Within HSE06+D3(BJ), a substitutional calcium impurity at the tin site (site 2 of 2) in SnS₂ (R3̄m, rhombohedral) (1 out of 12) is found to have a net spin magnetisation per cell of 2 μ_B. A neutral missing actinium atom in Na₂AcYSe₄ (P2/m, monoclinic) (periodic cell with 32 atoms) was studied in GGA-PBEsol (remark: doubtful: the moment doesn't fit the electron count, so bands are partly filled on this k-mesh), where its net spin magnetisation per cell equals 2.877 μ_B and its highest spin magnetic moment among all atomic sites equals 0.311 μ_B. A substitutional cobalt impurity at the germanium site in post-perovskite MgGeO₃ (Cmcm, orthorhombic) (1 out of 6) was studied in r²SCAN (remark: doubtful: the cell isn't fully relaxed), where its net spin magnetisation per cell equals 1 μ_B and its highest spin magnetic moment among all atomic sites equals 0.782 μ_B. P substituting for C (6-fold site) in CsC (Pnma) (1 in 16) was studied in r²SCAN, where its net spin magnetisation per cell equals 1 μ_B and its highest spin magnetic moment among all atomic sites equals 0.255 μ_B.